optB88-vdW//rev-vdW-DF2 predicts that CH3O overlayer on δ-Ni2Si(100) with Ni termination (Miller indices for b < a < c) (cell cross-section 1.05 nm^2) (remark: not checked against measurements; the surface itself rearranges; at best metastable in rev-vdW-DF2) has a ΔEf per adsorbate at θ = 11.5 nm⁻² (ref. CH4(g), H2O(g), H2(g)) of 0.97 eV.